| Crystal | Symmetry | Theory | Volume [Å³ per atom] |
|---|---|---|---|
| Ti₅VIr₆ | Immm, orthorhombic | r2SCAN | 15 |
| Sc₂TeSe₂ | C2/m, monoclinic | r2SCAN | 26 |
| RbSnCl3 | R3c | r²SCAN+rVV10 | 32 |
| Ti₃AlC₄ | Pm-3m, cubic | r2SCAN | 10 |